Computed values

With r²SCAN, we obtain for YRhIr [Imma] a worst-axis resistivity scaling figure of merit ρ_0 × λ of 22.1 ×10⁻¹⁶ Ω m².
With r²SCAN, we obtain for tetragonal Pd₇BiP₂ [I4/mmm] a worst-axis resistivity scaling figure of merit ρ_0 × λ of 98.2 ×10⁻¹⁶ Ω m².
With r²SCAN, we obtain for tetragonal MnCo₂AuN [P4/mmm] a worst-axis resistivity scaling figure of merit ρ_0 × λ of 23.4 ×10⁻¹⁶ Ω m² and a transport spin polarization P_t of 14 %.
With r²SCAN, we obtain for monoclinic AgAu₇In₂Bi₂ [C2/m] a worst-axis resistivity scaling figure of merit ρ_0 × λ of 23.6 ×10⁻¹⁶ Ω m².